Simulation summary

Q: What does r²SCAN give for the PtRh/ZrO₂ interface (remark: a learned potential made the glass; this method failed a lab check: effective work function on HfO₂)?
A: The EWF is 4.947 eV.